With PBEsol (partly with r2SCAN force constants) + T-matrix and Boltzmann transport, we obtain for Cd on C's site in 3C-SiC (F-43m) (charge +1, 3 unpaired electrons, no free-carrier scattering, 1e20 defects/cm³) (remark: the same calculation in r2SCAN missed its lab check on dopants that give free carriers; the defect's scattering is probably a little low; leaves out scattering by the defect's spin or reorientation; may not be converged in the phonon mesh; from a small supercell, whose images affect the defect strongly) a lattice thermal conductivity at 300 K (with only the defect's force-constant change) of 210 W/(m K).